## amorphous In-Ga-Zn oxide (In:Ga:Zn = 1:1:4), Zn atom (bonded to 4 O; 3.33 Å from the defect) at an O vacancy (charge 0; the missing O was bonded to 1 In, 1 Ga and 1 Zn; nearest metals In at 1.1 Å, Zn at 1.8 Å, Ga at 2.9 Å, Zn at 3.1 Å and Zn at 3.3 Å)
DFT (r2SCAN) results
remark: not checked against measurements; a learned potential made the glass; with the core hole its sign may differ
initial-state Zn 1s binding-energy shift (relative to its element's mean in the defect-free film): 0.19 eV
initial-state Zn 1s binding-energy shift (relative to the same atom without the defect): -0.12 eV

## amorphous Ga-Zn oxide (Ga:Zn = 1:2), Zn atom (bonded to 4 O; 2.59 Å from the defect) at an O vacancy (charge 0; the missing O was bonded to 2 Ga and 2 Zn; nearest metals Ga at 1.6 Å, Ga at 1.7 Å, Zn at 2.6 Å, Zn at 2.8 Å and Zn at 3.3 Å)
DFT (r2SCAN) results
remark: not checked against measurements; a learned potential made the glass; includes a lasting rearrangement of the glass; with the core hole its sign may differ
initial-state Zn 1s binding-energy shift (relative to its element's mean in the defect-free film): 0.28 eV
initial-state Zn 1s binding-energy shift (relative to the same atom without the defect): 0.33 eV

## amorphous InGaZnO₄, Zn atom (bonded to 4 O; 2.76 Å from the defect) at interstitial H (charge +1; as a hydroxyl; nearest metals Zn at 2.3 Å, In at 2.5 Å, Zn at 2.6 Å, Ga at 2.6 Å and Zn at 2.8 Å)
DFT (r2SCAN) results
remark: not checked against measurements; a learned potential made the glass; without the cell's charged background, about 0.2 eV higher per unit of positive charge; with the core hole its sign may differ
initial-state Zn 1s binding-energy shift (relative to its element's mean in the defect-free film): 0.36 eV
initial-state Zn 1s binding-energy shift (relative to the same atom without the defect): 0.05 eV

## amorphous phase of In-Ga-Zn-O with 3:1:2 cation stoichiometry, Zn atom (bonded to 4 O; 3.76 Å from the defect) at an O vacancy holding one H (charge +1; as H on metal; the missing O was bonded to 3 In; nearest metals In at 2.0 Å, In at 2.3 Å, In at 2.5 Å, Zn at 3.6 Å and In at 3.7 Å)
DFT (r2SCAN) results
remark: not checked against measurements; a learned potential made the glass; without the cell's charged background, about 0.2 eV higher per unit of positive charge; with the core hole its sign may differ
initial-state Zn 1s binding-energy shift (relative to its element's mean in the defect-free film): -0.01 eV
initial-state Zn 1s binding-energy shift (relative to the same atom without the defect): 0.16 eV

## amorphous In-Zn oxide (In:Zn = 1:3), Zn atom (bonded to 4 O; 2.46 Å from the defect) at interstitial H (charge -1; as H on metal; nearest metals Zn at 1.6 Å, Zn at 1.8 Å, Zn at 1.8 Å, Zn at 2.5 Å and Zn at 3.3 Å)
DFT (r2SCAN) results
remark: not checked against measurements; a learned potential made the glass; usually not the lowest form at this charge; without the cell's charged background, about 0.2 eV higher per unit of positive charge; with the core hole its sign may differ
initial-state Zn 1s binding-energy shift (relative to its element's mean in the defect-free film): -0.22 eV
initial-state Zn 1s binding-energy shift (relative to the same atom without the defect): 0.02 eV

## amorphous phase of In-Ga-Zn-O with 1:4:1 cation stoichiometry, Zn atom (bonded to 5 O; 3.76 Å from the defect) at an O vacancy (charge 0; the missing O was bonded to 1 In and 2 Ga; nearest metals Ga at 1.6 Å, Ga at 1.7 Å, In at 2.0 Å, Ga at 3.0 Å and Ga at 3.3 Å)
DFT (r2SCAN) results
remark: not checked against measurements; a learned potential made the glass; with the core hole its sign may differ
initial-state Zn 1s binding-energy shift (relative to its element's mean in the defect-free film): 0.69 eV
initial-state Zn 1s binding-energy shift (relative to the same atom without the defect): 0.06 eV

## a-InZnO (In:Zn = 1:1), Zn atom (bonded to 4 O; 2.71 Å from the defect) at an O vacancy holding one H (charge +1; as H on metal; the missing O was bonded to 1 In and 3 Zn; nearest metals Zn at 1.9 Å, Zn at 2.0 Å, Zn at 2.1 Å, Zn at 2.7 Å and In at 3.0 Å)
DFT (r2SCAN) results
remark: not checked against measurements; a learned potential made the glass; includes a lasting rearrangement of the glass; without the cell's charged background, about 0.2 eV higher per unit of positive charge; with the core hole its sign may differ
initial-state Zn 1s binding-energy shift (relative to its element's mean in the defect-free film): -0.25 eV
initial-state Zn 1s binding-energy shift (relative to the same atom without the defect): -0.37 eV

## amorphous phase of In-Ga-Zn-O with 1:2:1 cation stoichiometry, Zn atom (bonded to 5 O; to 4 O without the defect; 3.38 Å from the defect) at interstitial H (charge -1; as H on metal; nearest metals Ga at 1.7 Å, In at 2.1 Å, In at 2.4 Å, Zn at 2.8 Å and In at 3.0 Å)
DFT (r2SCAN) results
remark: not checked against measurements; a learned potential made the glass; usually not the lowest form at this charge; includes a lasting rearrangement of the glass; without the cell's charged background, about 0.2 eV higher per unit of positive charge; with the core hole its sign may differ
initial-state Zn 1s binding-energy shift (relative to its element's mean in the defect-free film): -0.31 eV
initial-state Zn 1s binding-energy shift (relative to the same atom without the defect): -0.23 eV

## amorphous phase of In-Ga-Zn-O with 5:1:6 cation stoichiometry, Zn atom (bonded to 4 O; 3.32 Å from the defect) at an O vacancy holding one H (charge -1; as H on metal; the missing O was bonded to 1 In and 3 Zn; nearest metals Zn at 1.6 Å, Zn at 1.8 Å, In at 2.0 Å, Zn at 2.2 Å and Zn at 3.1 Å)
DFT (r2SCAN) results
remark: not checked against measurements; a learned potential made the glass; it may ionize in a larger cell; metals trap two of the electrons, and in HSE06 such forms are almost never as stable as charge +1; without the cell's charged background, about 0.2 eV higher per unit of positive charge; with the core hole its sign may differ
initial-state Zn 1s binding-energy shift (relative to its element's mean in the defect-free film): -0.13 eV
initial-state Zn 1s binding-energy shift (relative to the same atom without the defect): 0.05 eV

## amorphous phase of In-Ga-Zn-O with 4:2:3 cation stoichiometry, Zn atom (bonded to 4 O; 3.47 Å from the defect) at an O vacancy holding one H (charge -1; as H on metal; the missing O was bonded to 1 In, 1 Ga and 2 Zn; nearest metals Ga at 1.7 Å, Zn at 2.1 Å, In at 2.5 Å, Zn at 2.9 Å and Zn at 3.5 Å)
DFT (r2SCAN) results
remark: not checked against measurements; a learned potential made the glass; it may ionize in a larger cell; metals trap two of the electrons, and in HSE06 such forms are almost never as stable as charge +1; without the cell's charged background, about 0.2 eV higher per unit of positive charge; with the core hole its sign may differ
initial-state Zn 1s binding-energy shift (relative to its element's mean in the defect-free film): -0.30 eV
initial-state Zn 1s binding-energy shift (relative to the same atom without the defect): -0.05 eV

## amorphous phase of In-Ga-Zn-O with 1:3:6 cation stoichiometry, Zn atom (bonded to 4 O; 3.31 Å from the defect) at interstitial H (charge -1; as H on metal; nearest metals Zn at 1.7 Å, Zn at 1.7 Å, Zn at 2.9 Å, Ga at 3.0 Å and Zn at 3.3 Å)
DFT (r2SCAN) results
remark: not checked against measurements; a learned potential made the glass; usually not the lowest form at this charge; includes a lasting rearrangement of the glass; without the cell's charged background, about 0.2 eV higher per unit of positive charge; with the core hole its sign may differ
initial-state Zn 1s binding-energy shift (relative to its element's mean in the defect-free film): 0.00 eV
initial-state Zn 1s binding-energy shift (relative to the same atom without the defect): 0.02 eV

## a-GaZnO (Ga:Zn = 1:5), Zn atom (bonded to 4 O; 3.79 Å from the defect) at an O vacancy (charge 0; the missing O was bonded to 1 Ga and 2 Zn; nearest metals Ga at 1.6 Å, Zn at 1.6 Å, Zn at 1.7 Å, Zn at 3.2 Å and Ga at 3.3 Å)
DFT (r2SCAN) results
remark: not checked against measurements; a learned potential made the glass; with the core hole its sign may differ
initial-state Zn 1s binding-energy shift (relative to its element's mean in the defect-free film): -0.64 eV
initial-state Zn 1s binding-energy shift (relative to the same atom without the defect): 0.07 eV

## a-InZnO (In:Zn = 1:5), Zn atom (bonded to 5 O; 2.67 Å from the defect) at interstitial H (charge +1; as a hydroxyl; nearest metals Zn at 2.4 Å, Zn at 2.5 Å, Zn at 2.6 Å, Zn at 2.6 Å and Zn at 2.7 Å)
DFT (r2SCAN) results
remark: not checked against measurements; a learned potential made the glass; includes a lasting rearrangement of the glass; without the cell's charged background, about 0.2 eV higher per unit of positive charge; with the core hole its sign may differ
initial-state Zn 1s binding-energy shift (relative to its element's mean in the defect-free film): -0.43 eV
initial-state Zn 1s binding-energy shift (relative to the same atom without the defect): 0.00 eV

## amorphous phase of In-Ga-Zn-O with 1:1:2 cation stoichiometry, Zn atom (bonded to 4 O; 2.59 Å from the defect) at an O vacancy (charge 0; the missing O was bonded to 2 In and 2 Zn; nearest metals Zn at 1.7 Å, In at 1.8 Å, In at 2.5 Å, Zn at 2.6 Å and Zn at 3.5 Å)
DFT (r2SCAN) results
remark: not checked against measurements; a learned potential made the glass; with the core hole its sign may differ
initial-state Zn 1s binding-energy shift (relative to its element's mean in the defect-free film): 0.14 eV
initial-state Zn 1s binding-energy shift (relative to the same atom without the defect): 0.12 eV

## amorphous phase of In-Ga-Zn-O with 10:1:1 cation stoichiometry, Zn atom (bonded to 5 O; 3.59 Å from the defect) at interstitial H (charge -1; as H on metal; nearest metals In at 1.8 Å, In at 2.1 Å, In at 2.9 Å, In at 2.9 Å and In at 3.2 Å)
DFT (r2SCAN) results
remark: not checked against measurements; a learned potential made the glass; usually not the lowest form at this charge; without the cell's charged background, about 0.2 eV higher per unit of positive charge; with the core hole its sign may differ
initial-state Zn 1s binding-energy shift (relative to its element's mean in the defect-free film): -0.45 eV
initial-state Zn 1s binding-energy shift (relative to the same atom without the defect): 0.04 eV

## amorphous phase of In-Ga-Zn-O with 2:1:2 cation stoichiometry, Zn atom (bonded to 4 O; 3.08 Å from the defect) at an O vacancy (charge 0; the missing O was bonded to 1 In and 3 Zn; nearest metals Zn at 1.5 Å, Zn at 1.6 Å, In at 2.0 Å, Zn at 3.1 Å and Ga at 3.6 Å)
DFT (r2SCAN) results
remark: not checked against measurements; a learned potential made the glass; with the core hole its sign may differ
initial-state Zn 1s binding-energy shift (relative to its element's mean in the defect-free film): 0.04 eV
initial-state Zn 1s binding-energy shift (relative to the same atom without the defect): 0.07 eV